Simulation summary

formula; theory; specific resistance [fΩ m²]
Σ27(115) grain boundary in Cu with S in hole 1 and its roomy atom taken out; LDA (SIESTA, unrelaxed, minimal basis); 0.8728